First-principles data

## LiCo3Al2O8 (space group R3m)
r²SCAN results
total magnetic moment per atom: 0.00 μB/atom

## LiFeSb2O7 (space group C2)
r²SCAN results
total magnetic moment per atom: 0.00 μB/atom

## vanadium(IV) sulfide (VS2), ultrathin sheet, keeping the WS2 lattice
WC results
total magnetic moment per atom: 0.28 μB/atom

## Heusler MnCo2Ga (space group Fm-3m)
PBE results
total magnetic moment per atom: 1.03 μB/atom
experiment: saturation moment per atom = 1.01 μB (L21, spontaneous magnetisation at 4.2 or 5 K)

## cobalt monoaluminide (CoAl) (space group P63/mmc), FM
LDA results
total magnetic moment per atom: 0.26 μB/atom

## Lu6Fe7Cu16 intermetallic (space group Fm-3m)
PBE results
total magnetic moment per atom: 0.54 μB/atom

## strontium iron lead oxide SrFe2PbO6 (space group P4/mmm), pressure: 2 GPa
LDA results
total magnetic moment per atom: 0.64 μB/atom

## silver iron chromium fluoride Ag2FeCrF7 (space group Imma)
PBE+U results
total magnetic moment per atom: 0.64 μB/atom